Computed values

r2SCAN+U+rVV10 predicts that AgMn3I8 (C2/m, monoclinic) has a density of states at the Fermi energy of 0.36 per eV per atom. DFT-r2SCAN predicts that Ni14AlGe (P4/mmm, tetragonal) has a density of states at the Fermi energy of 1.14 per eV per atom. r2SCAN+rVV10 gives AgAuIn2Se4 (I-42m, tetragonal) a density of states at the Fermi energy of 0.007 per eV per atom. DFT-r2SCAN gives MgNiPdSn (F-43m, cubic) a density of states at the Fermi energy of 0.42 per eV per atom. DFT-r2SCAN predicts that IrInSb (F-43m, cubic) has a density of states at the Fermi energy of 0.44 per eV per atom. DFT-r2SCAN gives Ba4LuRe2O12 (R-3m, rhombohedral) a density of states at the Fermi energy of 0.27 per eV per atom. DFT-r2SCAN predicts that ScZrGa4 (Imm2, orthorhombic) has a density of states at the Fermi energy of 0.37 per eV per atom. r2SCAN+rVV10 gives InTi4Te8 (R-3m, rhombohedral) a density of states at the Fermi energy of 0.45 per eV per atom. DFT-r2SCAN gives Nb2V5Mo4 (P-1) a density of states at the Fermi energy of 0.98 per eV per atom. DFT-r2SCAN predicts that Zr2Ti2Co2In5 (P2/m, monoclinic) has a density of states at the Fermi energy of 0.35 per eV per atom. DFT-r2SCAN predicts that Mg2Ir2Zn3 (C2/m, monoclinic) has a density of states at the Fermi energy of 0.23 per eV per atom. DFT-r2SCAN gives PdCd2Ga (P63/mmc, hexagonal) a density of states at the Fermi energy of 0.23 per eV per atom.